Calculations on ScGa in Pm-3m, no. 221 with r2SCAN meta-GGA yield a formation energy of -0.63 eV/atom. Calculations on Fr2PdBr4 in P4_2/mnm, no. 136 with r2SCAN+rVV10 yield a volume of 42.0 Å³/atom. With r2SCAN meta-GGA, we obtain for NbV2B6 in P6/mmm, no. 191 a formation energy of -0.76 eV/atom. Calculations on ZnFe2TcO6 in R3, no. 146 with r2SCAN meta-GGA yield a theoretical least direct gap of 1.21 eV. Calculations on CaB3C in P4/mbm, no. 127 with r2SCAN meta-GGA yield a magnetic moment of 0.00 μB/atom. Calculations on Rb2SbBrCl4 in P1, no. 1 with r2SCAN+rVV10 yield an energy above competing phases of 23 meV/atom. With r2SCAN+rVV10, we obtain for Cs3BiSe3 in P2_13, no. 198 a formation energy of -1.15 eV/atom. With DFT (PBE), we obtain for beta-mercuric chromate a theoretical least direct gap of 1.39 eV. Calculations on LaNi2Sb2 in I4/mmm, no. 139 with r2SCAN meta-GGA yield a volume of 20.6 Å³/atom. Calculations on Hg2P2Se6 in C2/c with r2SCAN+rVV10 yield an energy given off on taking up O2 of 5.71 eV per molecule and a mass that the first step takes up as O2 of 8.5 %. Calculations on Tl2MnO4 in C2/m, no. 12 with r2SCAN+rVV10 yield a volume of 16.1 Å³/atom. With PBEsol+DMFT at 600 K with a fixed double counting, we obtain for NaTiSb in P4/nmm, no. 129 (double counting: fixed, kelvin: 600) a magnetic ions' share of the states at the poorer edge of the gap by DMFT, taken as 0 if there is no gap or a wide band sets it of 0.0 %.